First-principles data

DFT-r2SCAN run on tetragonal RbBr2 (I4/mmm, No. 139) finished: clamped-ion permittivity ε_∞ computed with the r2SCAN functional = 3.79
LDA against the same mixture run on triclinic BaAl2TeI6 (P1, No. 1), compare: mixture finished: formation energy with respect to competing phases (LDA) = 27 meV per atom
r2SCAN+U run on orthorhombic perovskite MgTiO3 finished: computed energy gap = 3.03 eV [observed: MgTiO3 (geikielite, R-3): band gap = 3.7 eV]
r2SCAN, averaged at 300 K run on ScSbO4 (Cmmm) finished: direction-averaged hole mass = 1.81 m0
Boltzmann equation in PET-MAD (on a structure that the potential relaxed and DFT didn't) run on hexagonal LuAgO2 (P63/mmc, No. 194), temperature: 300 finished: mean LTC at 300 K (phonon Boltzmann equation, machine-learned force field) = 16.20 W/mK, κ_L along the highest-κ_L direction (BTE, MLIP, 300 K) = 16.60 W/mK, lowest directional lattice thermal conductivity at 300 K from the Boltzmann transport equation with a machine-learning interatomic potential = 15.4 W/mK, anisotropy factor κ_lat(max)/κ_lat(min) at T = 300 K from the BTE with MLIP force constants = 1.07, mean phonon thermal conductivity κ_ph at 300 K for isotopically pure material (Boltzmann transport, machine-learned force field) = 16.30 W/mK, mean relative phonon linewidth at 300 K (BTE, machine-learning potential) = 1.6 %
DFT-r2SCAN run on rhombohedral Sr2(BH4)I3 (R3m, No. 160) finished: calculated density = 3.65 g/cc, cohesive energy = 3.37 eV/atom
DFT-PBE run on tetragonal CuAu2TaSe4 (P-42m, No. 111) finished: minimum directional electron effective mass = 0.22 m0, heaviest principal electron mass = 0.28 m0, DOS effective mass of electrons m_de = 0.25 m0, energy separation to the next conduction band at the CBM = 0.90 eV, closest approach in energy of the next band to the lowest conduction band in the vicinity of the CBM = 0.83 eV, minimum eigenvalue of the hole effective-mass tensor = 0.39 m0
DFT-r2SCAN run on pyrite-type OsS2 (Pa-3, No. 205) finished: calculated density = 9.42 g/cc, decomposition energy (negative if stable) = -496 meV per atom, cohesive energy = 5.17 eV/atom [observed: density = 9.47 g/cm³ (cubic), cohesive energy = 5.19 eV per atom]
DFT-r2SCAN run on full-Heusler Co2TiSi, no spin finished: calculated density = 7.04 g/cc, cohesive energy = 5.22 eV/atom, N(E_F) = 1.32 per eV per atom
GW (G0W0@r2SCAN) run on AlPS4 (P222), start: r²SCAN finished: computed energy gap = 4.61 eV
DFT-r2SCAN run on monoclinic Cs2PbGeBr6 (P21/m, No. 11) finished: calculated density = 4.31 g/cc, decomposition energy (negative if stable) = 27 meV per atom, cohesive energy = 2.95 eV/atom
r2SCAN+rVV10 run on trigonal LaAgCdP2 (P3m1, No. 156) finished: lowest zone-center optical phonon frequency = 71 cm-1, top of the phonon spectrum at Γ with the LO–TO correction applied = 296 cm-1